Computed values

Crystal; Space group; System; Theory; Remark; Result
Chevrel-phase Mo₃Te₄; -; -; PET-MAD-S 1.6 (machine-learned potential); -; formation energy from the elements -0.30 eV per atom
triclinic C₆H₅NO₂; P-1, triclinic; -; HSE06+D3; -; computed smallest direct gap 4.534 eV
rhombohedral In₂B₂N₃As; R3m, rhombohedral; -; DFT-r2SCAN; -; "volumetric mass density 5.918 g cm⁻³; avg. NN distance r_NN 1.790 Å; unit cell dimension a 3.314 Å; lattice constant c 32.58 Å; first-shell ⟨d⟩ at the In site 2.118 Å"
rhombohedral In₅N₄As; R3m, rhombohedral; -; MACE-MPA-0 (machine-learned potential); -; formation energy from the elements 0.10 eV per atom
Sb2Se2Te; R-3m; +2% uniaxial strain along [0001], other dimensions held; r²SCAN+D3(BJ); -; "E_strained − E_unstrained 1.197 meV/atom; axial stress under uniaxial loading (tensile positive) 0.631 GPa"
Re7Fe; Fm-3m; on the lattice of Mn7Fe; DFT-HSE06; -; total magnetic moment per atom 0.00 μB per atom
rhombohedral SrCs₂S₂O₈; R-3m, rhombohedral; -; DFT-r2SCAN; doubtful; directionally averaged hole effective mass (harmonic mean) 7.683 m0
trigonal actinium oxide; P-3m1, trigonal; -; mBJ+SOC; -; computed energy gap 5.02 eV
Cs3Na6SbAs2O12; I222; -; DFT-r2SCAN; -; cell volume per atom 17.2 Å³/atom
tetragonal Fe₂WNb₃; P4/mmm, tetragonal; (110)-layered antiferromagnetic order; MVS; -; "density of electronic states g(E) within roughly 0.4 eV on either side of the Fermi level 1.031 states/eV per atom; maximum spin magnetic moment on a single atom 2.429 μ_B"
triclinic PtLaO₄; P-1, triclinic; -; PET-OMat-S (machine-learned potential); -; lowest zone-center optical phonon frequency (negative if imaginary) 25.30 cm^-1
monoclinic Au₅Co; C2/m, monoclinic; -; PET-OMat-S (machine-learned potential); -; compression modulus 134 GPa